Calculated properties

r2SCAN run on CrNiRh (Imm2) finished: dNN(Cr–Ni) = 2.58 Å, dNN(Cr–Rh) = 2.59 Å
r2SCAN run on Mg3Ir8B6 (Fmmm) finished: dNN(Ir–B) = 2.09 Å, dNN(Mg–B) = 2.92 Å, nearest-neighbour Mg–Mg distance = 2.93 Å
r2SCAN+U run on AgCuCd2F8 (P-1) finished: dNN(Cu–F) = 1.90 Å, dNN(Ag–F) = 2.08 Å, dNN(Cd–F) = 2.28 Å
r2SCAN+rVV10 run on Y2P (R-3m) finished: dNN(Y–P) = 2.75 Å
r2SCAN+rVV10 run on NaTl2SbCl6 (P21/c) finished: dNN(Sb–Cl) = 2.65 Å, dNN(Na–Cl) = 2.73 Å, dNN(Tl–Cl) = 3.17 Å
r2SCAN run on Ni6Sn2Si (P-62m) finished: dNN(Ni–Si) = 2.25 Å, dNN(Ni–Sn) = 2.52 Å
r2SCAN run on Y2Pd3Au4 (C2/m) finished: dNN(Pd–Au) = 2.84 Å, dNN(Y–Pd) = 2.88 Å
r2SCAN+rVV10 run on Pa2O2SeS2 (R-3m) finished: dNN(Pa–O) = 2.22 Å, dNN(Pa–S) = 2.75 Å, dNN(O–Se) = 3.02 Å
r2SCAN run on SrTaO2N (Cc) finished: dNN(Ta–N) = 1.90 Å, dNN(Ta–O) = 1.99 Å, dNN(Sr–O) = 2.57 Å
r2SCAN run on Sc3Ag2In4 (C2/m) finished: dNN(Ag–In) = 2.71 Å, dNN(Sc–Ag) = 3.15 Å, dNN(Sc–In) = 3.16 Å
r2SCAN run on Ag5Al3 (P-1) finished: dNN(Ag–Al) = 2.71 Å
r2SCAN run on Co3CuAl4 (P4/mmm) finished: dNN(Co–Al) = 2.44 Å, dNN(Cu–Al) = 2.56 Å